vdW-DF3-opt2 predicts that a neutral Sb vacancy (4-fold site) in tetragonal LaCuPdSb₂ (lanthanum copper palladium antimonide) [P4/nmm] (supercell of 40 atoms) has a D(E) averaged from about 0.4 eV below to about 0.4 eV above EF of 0.411 states/eV per atom.
r²SCAN predicts that a (100) slab of tetragonal CaFeC (calcium iron carbide) [P4/nmm] (12.0 Å slab) has a D(E) averaged from about 0.2 eV below to about 0.2 eV above EF of 0.516 states/eV per atom.
r²SCAN predicts that a (11-20) slab of rhombohedral intermetallic RuPt [R-3m] (8.1 Å slab) has an E_vac − EF of 5.01 eV.
r2SCAN+SOC predicts that a (100) slab of tetragonal intermetallic HfNbAg [P4/nmm] (6.8 Å slab) has an E_vac − EF of 3.66 eV.
HSE06 predicts that a (110) slab of tetragonal intermetallic TaAuAg [P4/nmm] (4.0 Å slab) has a theoretical bandgap of 0.00 eV.
r²SCAN gives a Lu-on-Nb substitution in C15 NbCo₂ (on 1 of 8 sublattice sites) a spin polarization around the Fermi energy of -7.20 % and a max. atomic spin moment ms of 1.591 μB.
r2SCAN+rVV10 predicts that cubic intermetallic RuAl₁₂ [Im-3] has a D(E) averaged from about 0.4 eV below to about 0.4 eV above EF of 0.256 states/eV per atom.
MS0 predicts that rhombohedral Ti₄CrCN₄ [R3m] has a D(E) averaged from about 0.4 eV below to about 0.4 eV above EF of 0.308 states/eV per atom, a spin polarization around the Fermi energy of -5.63 % and a max. atomic spin moment ms of 2.624 μB.
PET-OMAD-S (machine-learned potential) gives trigonal InSn₂Te₃ (indium tin telluride) [P-3m1] a ΔEf of -0.29 eV per atom.
RS-DDH gives a neutral O vacancy (site 2 of 2) in perovskite scandium chromite (supercell of 40 atoms) (remark: not the ground state) a theoretical largest Eg near the Fermi energy of 1.465 eV, a theoretical energy gap between occupied and unoccupied states of 1.465 eV, a total spin moment per cell of 24 μB and a max. atomic spin moment ms of 2.606 μB.
HSE06 predicts that a neutral Sr interstitial in SrHf3N4 [P63/mmc] (48-atom cell, from the pure elements) (remark: doubtful: it includes the strain energy of another functional's geometry) has a formation energy of 10.19 eV.
mTASK gives a neutral Zn vacancy (5-fold site) in tetragonal intermetallic Ca₂Ag₄Zn₃Al [P-4m2] (supercell of 30 atoms) a D(E) averaged from about 0.4 eV below to about 0.4 eV above EF of 0.361 states/eV per atom.
optB88-vdW gives orthorhombic intermetallic Fe₅CoPt₄ [Pmmm] a D(E) averaged from about 0.2 eV below to about 0.2 eV above EF of 0.784 states/eV per atom, a spin polarization around the Fermi energy of -46.21 % and a max. atomic spin moment ms of 2.829 μB.
r²SCAN predicts that Ta3TiCu6Ga2 [Cm] has a D_calc of 10.79 g/cm3, an average nearest-neighbor distance of 2.662 Å, a lattice parameter a of 7.498 Å, a b of 7.650 Å, a lattice constant c of 6.253 Å and an angle β between the conventional lattice vectors a and c of 107.5 degrees.
HISS gives a (10-10)-cut slab of intermetallic ScZr₂Zn₆ (thickness ≈ 13 Å, indexed as {11-20} in the underlying hexagonal cell, Mg substituted for the outermost Zn) a D(E) averaged from about 0.2 eV below to about 0.2 eV above EF of 0.480 states/eV per atom.
GGA-PBEsol gives a Cu-on-Ru substitution in tetragonal SrRu₂P₂ (strontium ruthenium phosphide) [I4/mmm] (on 1 of 10 sublattice sites) a ΔE_sub of 1.54 eV.